DFT results

Formula, Symmetry, Functional, Shear modulus [GPa], Young's modulus [GPa]
Ti₃PdO, I4/mcm, r²SCAN, 57.3, 155
SrNi₂(AsO₄)₂, R3̄, r2SCAN+U, 46, 113
NbAsTe, Immm, r2SCAN+rVV10, 59, 148
MnFe₇, I4/mmm, r²SCAN, 71, 185
SrIr₃Ge₂, P6/mmm, r²SCAN, 94, 239
CaLaCuFeO6, Pc, r²SCAN, 65, 173
Al₃BC, P6₃/mmc, r²SCAN, 141, 324
AlSi6As, R3m, r2SCAN+rVV10, 57, 141
NbSi, Cmcm, r²SCAN, 106, 271
YCu2O4, C2/c, r2SCAN+U, 72, 191
Mn₃Pd₅, Cmmm, r²SCAN, 63, 167
NiTiTeO₆, P3̄1c, r2SCAN+U, 72, 185